Computed values

cubic Y<sub>3</sub>InO [No. 221] | MS2 | average volume per atom 21.5 A^3/atom
orthorhombic Ag<sub>2</sub>CdGeS<sub>2</sub>Te<sub>2</sub> [No. 42] | GGA-PBEsol | bulk modulus K 54 GPa